Simulation summary

We ran ωB97M-V/SMD//B3LYP-D4 with no outer waters on the triply charged cation [In(N$_2$H$_5$)(OH)(H$_2$O)$_4$]³⁺ in water (octahedral, singlet, ligand bound by 1 amine N, protonated at amine N; ligand, in any protonation state: hydrazine) and found that its Wiberg bond order from In to the ligand's amine N is 0.28, its Wiberg bond order from In to hydroxide is 0.55, its lowest Wiberg bond order from In to water is 0.30 and its highest Wiberg bond order from In to water is 0.32.